Calculated properties

| Crystal | System | Functional | Remark | Intrinsic-atomic-orbital (IAO) charge of S (ground state) [e] |
|---|---|---|---|---|
| SiO₂/Si(001) stack | added S atom (bonded to 1 H at 1.34 Å and 1 Si at 2.12 Å with an angle of 100°; 0.7 Å into the amorphous SiO2 from the interface) at a Si dangling bond (backed by three Si, a model of the Pb1 centre) with added SH (charge 0; 0.4 Å into the amorphous SiO2 from the interface) in a stack | HSE06 | one small model of the interface | -0.27 |